{"compound": "Ca₄N₂S", "space_group": "No. 62", "method": "r2SCAN+rVV10", "ρ [g/cm³]": 2.85, "decomposition energy (negative if stable) [meV per atom]": -44, "cohesive energy per atom [eV/atom]": 4.55}
{"compound": "Zr5NbC3", "space_group": "C2/m", "method": "DFT-r2SCAN", "ρ [g/cm³]": 6.49, "decomposition energy (negative if stable) [meV per atom]": 97, "cohesive energy per atom [eV/atom]": 7.06, "N(E_F) [per eV per atom]": 0.64}
{"compound": "Cr₄Al", "space_group": "No. 87", "system": "treated as non-magnetic", "method": "DFT-r2SCAN", "ρ [g/cm³]": 6.60, "cohesive energy per atom [eV/atom]": 3.38, "N(E_F) [per eV per atom]": 0.61}
{"compound": "MnCo₃Ge₂", "space_group": "No. 164", "method": "DFT-r2SCAN", "ρ [g/cm³]": 8.91, "decomposition energy (negative if stable) [meV per atom]": 30, "cohesive energy per atom [eV/atom]": 4.38, "N(E_F) [per eV per atom]": 0.28}